We ran RPBE on r²SCAN geometries on La on Pt's site at the coherent twin boundary on (111) in Pt (Fm-3m) (remark: not checked against measurements) and found that its segregation energy (on the site nearest the fault plane, negative if bound) is -0.184 eV and its segregation energy (on the lowest site near the fault, negative if bound) is -0.252 eV. We ran r²SCAN+rVV10 on rescaled rev-vdW-DF2 geometries on P substituting for one Ti atom 1.0 Å beneath the Si-terminated (021) surface of C49-TiSi2 (axes a < c < b, P relaxes off the site) (remark: the same calculation in rev-vdW-DF2 missed its lab check on pure metals; the real surface would probably be partly covered by its own adatoms; metastable, as the impurity lies lower away from the site; reference state: metastable, as a structure with a displaced host atom lies over 1 eV lower) and found that its segregation energy (from the like site 4.5 Å deep, negative if this site is favored) is -2.13 eV. We ran DFT (r2SCAN) on gallium on the rhodium sublattice at the γus configuration for (111) slip by 1/6[11-2] in rhodium metal (Fm-3m) (remark: not checked against measurements) and found that its segregation energy (on the site nearest the fault plane, negative if bound) is -0.102 eV and its change in the fault energy per 1% of sites (estimated for a dilute random solution) is -6.5 mJ/m². When P replacing Ti at the I2 fault, (0001) plane, in titanium (P63/mmc) is calculated with DFT (r2SCAN) (remark: not checked against measurements), the segregation energy (on the site nearest the fault plane, negative if bound) is -0.376 eV. We ran DFT (r2SCAN) on arsenic on the aluminum sublattice at the γus configuration for (111) slip by 1/6[11-2] in aluminum (Fm-3m) (remark: not checked against measurements) and found that its segregation energy (on the site nearest the fault plane, negative if bound) is -0.168 eV and its change in the fault energy per 1% of sites (estimated for a dilute random solution) is -9.7 mJ/m². When Ru-site V at the energy barrier top for 1/3[1-100] shear on (0001) in ruthenium metal (P63/mmc) is calculated with RPBE on r²SCAN geometries (remark: not checked against measurements; the reference site may not be converged), the segregation energy (on the site nearest the fault plane, negative if bound) is -0.106 eV. We ran PBEsol on r²SCAN geometries on Pt_Ru at the (112) APB in ruthenium aluminide (Pm-3m) (with a shift of 1/2[11-1], after sliding sideways from the ideal structure) (remark: not checked against measurements) and found that its segregation energy (on the site nearest the fault plane, negative if bound) is 0.805 eV and its segregation energy (on the lowest site near the fault, negative if bound) is 0.337 eV. When Co on Al's site at the antiphase boundary on (110) in IrAl (Pm-3m) (with a shift of 1/2[1-11], after sliding sideways from the ideal structure) is calculated with DFT (r2SCAN) (remark: not checked against measurements; an electronic state is unsure; the reference site may not be converged; a structure wasn't relaxed in its final electronic state), the segregation energy (on the site nearest the fault plane, negative if bound) is 0.486 eV and the segregation energy (on the lowest site near the fault, negative if bound) is 0.433 eV. When Tl_Ga at the (110) APB in gallium antimonide (F-43m) (charge 0) is calculated with PBEsol on rescaled r²SCAN geometries (VASP) (remark: not checked against measurements), the segregation energy (on the site nearest the fault plane, negative if bound) is -0.065 eV. We ran PBEsol on r²SCAN geometries on the Ir vacancy at the coherent twin boundary on (111) in Ir (Fm-3m) (remark: not checked against measurements) and found that its segregation energy (on the site nearest the fault plane, negative if bound) is -0.251 eV. We ran RPBE on r²SCAN geometries on zinc on the silver sublattice at the γus configuration for (111) slip by 1/6[11-2] in elemental silver (Fm-3m) (remark: not checked against measurements) and found that its segregation energy (on the site nearest the fault plane, negative if bound) is -0.007 eV. When He interstitial at the (111) intrinsic stacking fault in boron nitride (F-43m) (charge 0) is calculated with HSE06 on r²SCAN geometries (remark: not checked against measurements), the segregation energy (on the lowest site in the fault, negative if bound) is -0.742 eV. We ran PBEsol on r²SCAN geometries on substitutional B solute on the C site at a coherent (111) twin boundary in carbon (Fd-3m) (charge 0, with its carrier, as in a heavily doped crystal) (remark: not checked against measurements) and found that its segregation energy (on the site nearest the fault plane, negative if bound) is -0.110 eV. We ran PBEsol on rescaled r²SCAN geometries (VASP) on substitutional Al on the C site at the (5,3) triple Shockley stacking fault on the (0001) plane in silicon carbide (P63mc) (4H polytype, Zhdanov numbers counted towards the Si face, charge -1) (remark: not checked against measurements; uncertain by about 0.01 eV from the potential step across the fault) and found that its segregation energy (on the site nearest the fault plane, negative if bound, from the bulk's cubic site, from the side of the polar fault on which the guest's energy is lower) is 0.001 eV. We ran PBEsol on r²SCAN geometries on substitutional Pb solute on the Ta site at a coherent (112) twin boundary in tantalum metal (Im-3m) (after sliding sideways from the ideal structure) (remark: not checked against measurements; the reference site may not be converged) and found that its segregation energy (on the site nearest the fault plane, negative if bound) is -0.057 eV. When Ge replacing N at the I2 fault, (0001) plane, in gallium(III) nitride (P63mc) (charge -1) is calculated with DFT (r2SCAN) (remark: not checked against measurements), the segregation energy (on the site nearest the fault plane, negative if bound, from the side of the polar fault on which the guest's energy is lower) is -0.023 eV and the segregation energy (on the lowest site near the fault, negative if bound, from the side of the polar fault on which the guest's energy is lower) is -0.049 eV. We ran PBEsol on rescaled r²SCAN geometries (VASP) on interstitial Li at the intrinsic stacking fault on (111) in Ge (Fd-3m) (charge +1) (remark: not checked against measurements; the reference site may not be converged) and found that its segregation energy (on the lowest site in the fault, negative if bound) is -0.119 eV. We ran rev-vdW-DF2 on the B_Mo defect 1.1 Å beneath the Si-terminated surface of tetragonal MoSi2(112) (B relaxes off the site) (remark: this method missed its lab check on pure metals; metastable, as a structure with a displaced host atom lies lower; reference state: metastable, as the impurity lies lower away from the site) and found that its segregation energy (from the like site 5.0 Å deep, negative if this site is favored) is -1.10 eV. When aluminum on the copper sublattice at the γus configuration for (111) slip by 1/6[11-2] in copper (Fm-3m) is calculated with DFT (r2SCAN) (remark: not checked against measurements), the segregation energy (on the site nearest the fault plane, negative if bound) is -0.034 eV and the change in the fault energy per 1% of sites (estimated for a dilute random solution) is -2.0 mJ/m². When substitutional Y solute on the Mo site at a coherent (112) twin boundary in molybdenum (Im-3m) is calculated with PBEsol on r²SCAN geometries (remark: not checked against measurements), the segregation energy (on the site nearest the fault plane, negative if bound) is -0.142 eV and the segregation energy (on the lowest site near the fault, negative if bound) is -0.159 eV. When Hg substituting for Cd at an intrinsic stacking fault (ISF) on (111) in cadmium telluride (F-43m) (charge 0) is calculated with HSE06 on r²SCAN geometries (remark: not checked against measurements), the segregation energy (on the site nearest the fault plane, negative if bound) is 0.006 eV and the segregation energy (on the lowest site near the fault, negative if bound) is 0.002 eV. When Ta occupying a single Si vacancy 0.6 Å below the δ-Ni2Si(100) surface with Ni termination (axes b < a < c) is calculated with RPBE on rescaled rev-vdW-DF2 geometries (remark: the same calculation in rev-vdW-DF2 missed its lab check on pure metals; reference state: metastable, as a structure with a displaced host atom lies lower), the segregation energy (from the like site 3.5 Å deep, negative if this site is favored) is 0.05 eV. When the W vacancy at the top of the slip by 1/2[1-11] on (110) in W (Im-3m) is calculated with RPBE on r²SCAN geometries (remark: not checked against measurements; the reference site may not be converged), the segregation energy (on the site nearest the fault plane, negative if bound) is -0.770 eV. We ran HSE06 on r²SCAN geometries (VASP) on Al on In's site at the intrinsic stacking fault on (111) in InP (F-43m) (charge 0) (remark: not checked against measurements) and found that its segregation energy (on the site nearest the fault plane, negative if bound) is 0.010 eV and its segregation energy (on the lowest site near the fault, negative if bound) is -0.004 eV. We ran PBEsol on r²SCAN geometries on N on O's site at the I1 stacking fault on (0001) in ZnO (P63mc) (charge -1) (remark: not checked against measurements) and found that its segregation energy (on the site nearest the fault plane, negative if bound, from the side of the polar fault on which the guest's energy is lower) is -0.011 eV. When Ga-site B at the (111) ESF in gallium(III) arsenide (F-43m) (charge 0) is calculated with r²SCAN (VASP) (remark: not checked against measurements), the segregation energy (on the site nearest the fault plane, negative if bound) is 0.000 eV and the segregation energy (on the lowest site near the fault, negative if bound) is -0.007 eV. We ran HSE06 on r²SCAN geometries on the selenium vacancy at a coherent twin boundary with (111) as the twin plane in zinc(II) selenide (F-43m) (a rotation twin, charge 0) (remark: not checked against measurements) and found that its segregation energy (on the site nearest the fault plane, negative if bound) is -0.010 eV and its segregation energy (on the lowest site near the fault, negative if bound) is -0.052 eV. When Hf substituting for one Si atom at a depth of 3.0 Å in Co/Si-terminated CoSi(100) is calculated with rev-vdW-DF2 (remark: this method missed its lab check on pure metals), the segregation energy (from the like site 4.4 Å deep, negative if this site is favored) is -0.13 eV. When the NiSi(111) slab with one Zr atom substituted at the Ni site 1.7 Å below its Ni/Si-terminated surface (axes b < a < c, Zr relaxes off the site) is calculated with r²SCAN+rVV10 on rescaled rev-vdW-DF2 geometries (remark: the same calculation in rev-vdW-DF2 missed its lab check on pure metals; a whole plane shifted sideways, so it may depend on the slab's size; metastable, as a structure with a displaced host atom lies lower; reference state: metastable, as a structure with a displaced host atom lies lower), the segregation energy (from the like site 4.0 Å deep, negative if this site is favored) is -1.56 eV. We ran HSE06 on r²SCAN geometries on As replacing N at the I2 fault, (0001) plane, in indium(III) nitride (P63mc) (charge 0) (remark: not checked against measurements) and found that its segregation energy (on the site nearest the fault plane, negative if bound) is -0.161 eV. We ran HSE06 on r²SCAN geometries (VASP) on substitutional Sb solute on the P site at a coherent (111) twin boundary in gallium(III) phosphide (F-43m) (a rotation twin, charge 0) (remark: not checked against measurements) and found that its segregation energy (on the site nearest the fault plane, negative if bound) is -0.026 eV. When Y substituting for Al at an intrinsic stacking fault (ISF) on (111) in aluminum nitride (F-43m) (charge 0) is calculated with r²SCAN (VASP) (remark: not checked against measurements), the segregation energy (on the site nearest the fault plane, negative if bound) is -0.067 eV, the segregation energy (on the lowest site near the fault, negative if bound) is -0.142 eV and the change in the fault energy per 1% of sites (of the Al sites, estimated for a dilute random solution) is -8.0 mJ/m².